tetragonal cesium hydrogen difluoride by DFT-r2SCAN (remark: without LO-TO splitting) => ω_max(Γ) 1343 1/cm
Li4WO5 (space group P-1) by DFT-r2SCAN => nearest-neighbour bond length d(W–O) 1.83 angstrom, nearest-neighbour bond length d(Li–O) 2.03 angstrom
LiClO4·3H2O (space group P63mc) by DFT-r2SCAN (remark: signs depend on the cell's orientation) => SHG coefficient d33 -0.34 pm/V, SHG coefficient d31 0.29 pm/V
LiVO2 (space group C2/m), absolute temperature 600 K by r²SCAN+U => lattice thermal conductivity along the a axis 6.1 W/m-K, lattice thermal conductivity along the b axis 6.2 W/m-K, lattice thermal conductivity κ_l in the c direction 3.4 W/m-K
chalcopyrite silver aluminum telluride by r²SCAN+rVV10 and r²SCAN => Fröhlich coupling constant α for electrons 0.207, electron-polaron binding energy E_b 6.2 meV, e⁻ polaron eff. mass 0.15 m_e, α_h 0.357, polaronic binding energy of a hole 11 meV, hole polaron effective mass 0.38 m_e
silicon diselenide (space group P21/c), absolute temperature 300 K by r²SCAN+rVV10 => κ_lat 1.2 W/m-K, lattice thermal conductivity without isotope scattering 1.2 W/m-K, lattice thermal conductivity at a grain size of 100 nm 0.99 W/m-K, thermal diffusivity of the lattice 0.89 mm²/s, volumetric heat capacity at constant volume 1.35 MJ/(m³ K), specific-heat-weighted anharmonic phonon linewidth in percent of frequency 1.2
CoGe2F6 (space group C2/c) by r²SCAN+U => V/N 15 Å^3/atom
calcium tantalum oxynitride (space group Pmc21) by DFT-HSE06 => optical dielectric constant 5.62, real part of the refractive index 2.37, optical anisotropy Δn 0.382, sub-bandgap reflectance 0.165, clamped-ion polarisability 8.88 Å³ per formula unit
GeP2S6 (space group R3), absolute temperature 300 K by r²SCAN+rVV10 => wavenumber below which modes carry 50% of the heat in a polycrystal with 100 nm grains 61 1/cm, wavenumber below which modes carry 90% of the heat in a polycrystal with 100 nm grains 105 1/cm
MgV4O10 (space group Amm2) by r²SCAN+U => net spin moment 0.0 μ_B/atom
La2Ti2SiO9 (space group C2/m), conduction electrons by r²SCAN+SOC => Seebeck coefficient at 900 K and a carrier concentration of 1e+18 cm⁻³ -733 μV K⁻¹, Seebeck coefficient at 900 K and a carrier concentration of 1e+19 cm⁻³ -535 μV K⁻¹, Seebeck coefficient at 900 K and a carrier concentration of 1e+20 cm⁻³ -335 μV K⁻¹, Seebeck coefficient at 900 K and a carrier concentration of 1e+21 cm⁻³ -126 μV K⁻¹
Li2NiO3 (space group C2/m), at 300 K by r²SCAN+U => lattice thermal conductivity along the a axis 16 W/m-K, lattice thermal conductivity along the b axis 14 W/m-K, lattice thermal conductivity κ_l in the c direction 8.8 W/m-K
ordered Ga0.25Al0.75Sb (space group P-43m), XPS Ga 2p3/2 signal by DFT-HSE06 => E_B referred to the valence-band maximum (VBM) 1113.74 eV
GdFeO3-type BiRhO3 by DFT-r2SCAN (remark: without LO-TO splitting) => ω_max(Γ) 583 1/cm
NaCdSb (space group Pnma), p-type transport by r²SCAN+SOC (remark: The undoped crystal's own electrons and holes change the coefficient by 10 μV/K or more up to 10¹⁸ per cm³ at 300 K, up to 10¹⁹ at 600 K and up to 10²⁰ at 900 K, and the second set's often at heavier doping and lower temperature too. Those values, of which some even have their sign reversed, hang on the gap, and on giving electrons and holes the same relaxation time. r2SCAN usually makes a gap too narrow. HSE06 gives these bands a gap of 0.43 eV) => Seebeck coefficient at 900 K and a carrier concentration of 1e+18 cm⁻³ -141 μV K⁻¹, Seebeck coefficient at 900 K and a carrier concentration of 1e+19 cm⁻³ -30 μV K⁻¹, Seebeck coefficient at 900 K and a carrier concentration of 1e+20 cm⁻³ 198 μV K⁻¹, Seebeck coefficient at 900 K and a carrier concentration of 1e+21 cm⁻³ 76 μV K⁻¹
KSmTe2 (space group R-3m) by r²SCAN+rVV10 and r²SCAN => average LO phonon energy 20 meV